Within r²SCAN, orthorhombic Al2In4B2SbAs7 (Amm2, orthorhombic) is found to have a mean shortest distance from As to any other atom of 2.235 Å. Within vdW-DF2, a nanosheet of rhombohedral GeCr2SiTe6 (R3, rhombohedral) (4 layers) is found to have a CBM depth below vacuum of 4.6 eV. The (110) facet of zinc blende aluminium nitride (10.8 Å film) was studied in PBEsol, where its ionisation energy equals 5.6 eV. Experiment gives AlN (P63mc) an ionisation energy of 9.5 eV (air-exposed epitaxial film, unchanged after sputter and anneal, synchrotron ARUPS). Within r2SCAN+D3(BJ)-ATM, Sn on the Bi site (Sn_{Bi}) (8-fold site) in orthorhombic Bi2SO5 (Aem2, orthorhombic) (1 in 8) is found to have a net spin magnetic moment per cell of 1 Bohr magnetons and a max. atomic spin moment m_s of 0.144 Bohr magnetons.